Simulation summary

Within DFT-LDA, In3Al3Ga2As8 (space group Pm) is found to have a reciprocal of the direction-averaged inverse hole effective mass of 0.101 m0 and an E_mix (ref. In3Ga5As8 and In3Al5As8, both Amm2) of 0.209 meV/atom. SnSi3C4 (space group P-43m) was studied in DFT-LDA, where its reciprocal of the direction-averaged inverse hole effective mass equals 0.597 m0, its Voigt–Reuss–Hill shear modulus equals 152.2 GPa, its Hill Young's modulus EH equals 365.3 GPa, its maximum zone-centre vibrational frequency of the computational cell equals 796.4 cm-1, its E_mix (ref. SiC and SnC, both F-43m) equals 86.26 meV/atom and its Poisson's ratio (Hill) equals 0.200. Within optB88-vdW, SrZnOS (space group Cmcm) is found to have a reciprocal of the direction-averaged inverse hole effective mass of 0.616 m0. InAlO3 (space group R3c) was studied in r2SCAN meta-GGA, where its reciprocal of the direction-averaged inverse hole effective mass equals 2.757 m0 and its maximum zone-centre vibrational frequency of the computational cell equals 698.3 cm-1. GaAl2In2Sb5 (space group Cm) was studied in PBE+D4, where its reciprocal of the direction-averaged inverse hole effective mass equals 0.067 m0 and its E_mix (ref. GaAl4Sb5 and GaIn4Sb5, both Imm2) equals 3.204 meV/atom. Within PW91, SnSi2GeO8 (space group C2) is found to have a reciprocal of the direction-averaged inverse hole effective mass of 3.158 m0 and an E_mix (ref. SnSi3O8 and SnGe3O8, both C2) of 12.29 meV/atom. Ga4TeSe2S (space group Cm) was studied in rVV10, where its reciprocal of the direction-averaged inverse hole effective mass equals 0.234 m0, its Voigt–Reuss–Hill shear modulus equals 17.17 GPa, its Hill Young's modulus EH equals 43.30 GPa, its maximum zone-centre vibrational frequency of the computational cell equals 290.8 cm-1, its E_mix (ref. Ga4Se3S and Ga4Te3S, both Cm) equals 11.79 meV/atom and its Poisson's ratio (Hill) equals 0.261. Zn5S2Te3 (space group R3m) was studied in DFT-LDA (remark: doubtful: the gap is so narrow that the bands may be inverted), where its reciprocal of the direction-averaged inverse hole effective mass equals 0.169 m0. Within LAK, LiCu2VS4 (space group P-42m) (remark: doubtful) is found to have a reciprocal of the direction-averaged inverse hole effective mass of 0.926 m0. Cd5STe4 (space group Cm) was studied in PW91, where its reciprocal of the direction-averaged inverse hole effective mass equals 0.150 m0. NaLiZrMoO6 (space group R3) was studied in DFT (PBE) (remark: doubtful), where its reciprocal of the direction-averaged inverse hole effective mass equals 3.212 m0. Within PW91, BaSrH3NO6 (space group P-6) (remark: doubtful) is found to have a reciprocal of the direction-averaged inverse hole effective mass of 2.027 m0.